Computed values

r2SCAN+rVV10 gives Pm-3m NdCd(110) on Fm-3m NaCl(100), fit 2 (remark: this method failed a lab check: work of separation) an interfacial work of separation of 0.375 J/m2. r2SCAN+rVV10 predicts that P-3m1 NiTe2(0001) on P63/mmc BN(0001) (remark: this method failed a lab check: work of separation) has an interfacial work of separation of 0.324 J/m2.